Calculations on Ga3AlP2Sb2 (space group Cmm2) with PBEsol yield a Hill-averaged shear modulus GH of 38.22 GPa, a VRH Young's modulus of 95.93 GPa, a polycrystalline Poisson's ratio ν (Hill average) of 0.255, a Vickers hardness HV from an empirical formula of 5.771 GPa and an aggregate compressional wave velocity VP of 5.003 km s⁻¹.

Calculations on Al2AsSb (space group P3m1) with PET-MAD-S 1.6 (machine-learned potential) yield a Hill-averaged shear modulus GH of 32.34 GPa, a VRH Young's modulus of 81.95 GPa, a C11 of 103.0 GPa, a C12 of 39.59 GPa, a C13 of 28.82 GPa and a C33 of 127.5 GPa.

With MACE-MPA-0 (machine-learned potential), we obtain for Ga2NbMg (space group No. 123) a Hill-averaged shear modulus GH of 48.75 GPa, a VRH Young's modulus of 125.5 GPa, a C11 of 131.7 GPa, a C12 of 64.10 GPa, a C13 of 85.75 GPa and a C33 of 171.6 GPa.

With PET-OMat-S (machine-learned potential), we obtain for SnCdAg2S2Se2 (space group No. 5) a Hill-averaged shear modulus GH of 14.73 GPa, a VRH Young's modulus of 39.96 GPa, a polycrystalline Poisson's ratio ν (Hill average) of 0.357, an aggregate compressional wave velocity VP of 3.582 km s⁻¹, a polycrystalline transverse sound velocity of 1.691 km s⁻¹ and a θD from elastic constants of 188.9 K.

Calculations on ordered Ag2GeTe2.5S0.5 (space group No. 8) with MACE-MPA-0 (machine-learned potential) yield a Hill-averaged shear modulus GH of 9.99 GPa, a VRH Young's modulus of 27.39 GPa, an ω_max(Γ) of the simulation cell of 245.5 cm⁻¹, an alloy formation enthalpy from the Cmc21 parent compounds Ag2GeS3 and Ag2GeTe3 of 9.504 meV atom⁻¹, a polycrystalline Poisson's ratio ν (Hill average) of 0.371 and an aggregate compressional wave velocity VP of 2.941 km s⁻¹.

With PBEsol, we obtain for CdAg2GeSe4 (space group No. 82) a Hill-averaged shear modulus GH of 14.69 GPa, a VRH Young's modulus of 40.52 GPa, a C11 of 68.88 GPa, a C12 of 50.04 GPa, a C13 of 50.10 GPa and a C33 of 66.05 GPa.

Calculations on GaPtZr4 (space group No. 97) with PET-OMat-S (machine-learned potential) yield a Hill-averaged shear modulus GH of 27.23 GPa, a VRH Young's modulus of 75.42 GPa, a C11 of 149.3 GPa, a C12 of 99.32 GPa, a C13 of 84.85 GPa and a C33 of 147.5 GPa.

Calculations on CuSiAsTe (space group No. 160) with SevenNet-0 (machine-learned potential) yield a Hill-averaged shear modulus GH of 9.59 GPa, a VRH Young's modulus of 27.25 GPa, a C11 of 63.40 GPa, a C12 of 47.09 GPa, a C13 of 51.60 GPa and a C33 of 102.2 GPa.